{"formula": "amorphous In-Ga-Zn oxide (In:Ga:Zn = 2:2:1)", "case": "Zn atom (with a share of the trapped electrons; neighbours O at 2.03, 2.10 and 2.18 Å; nearest metal Ga at 2.50 Å; 4.5 Å from the defect) at interstitial H (charge -1; as a hydroxyl; nearest metals Zn at 2.5 Å, In at 2.7 Å, In at 2.8 Å, Ga at 2.9 Å and Zn at 2.9 Å)", "xc": "LAK on r²SCAN geometries", "remark": "such values missed their lab check; a learned potential made the glass; it may ionize in a larger cell; metals trap two of the electrons, and in HSE06 such forms are almost never as stable as charge +1; includes a lasting rearrangement of the glass", "quadrupole coupling C_Q of ⁶⁷Zn [MHz]": 17.0, "field-gradient asymmetry η": 0.54}